Computed values

[DFT (r2SCAN)] orthorhombic TaNi5 [Cmmm]: ΔEf = -0.20 eV atom⁻¹